Rb$_{2}$AgBiF$_{6}$ (space group #225), at the lattice parameters of Rb$_{2}$AgYF$_{6}$ by HSE06+BSE → binding energy E$_{bind}$ of the lowest momentum-direct exciton 2.184 eV, excitation energy of the lowest-lying bright excitonic state 3.823 eV, threshold energy for strong absorption (10 per micrometer) 3.643 eV, spectral reflectance at 589 nm 7.410 %, 589 nm refractive index 1.748
SrCaY4O8 (strontium calcium yttrium oxide) (space group Amm2), under biaxial strain of +2.4% in the (001) plane by r2SCAN meta-GGA → first-shell Ca bond distance (max.) 2.319 Å, (001) out-of-plane strain -1.685 %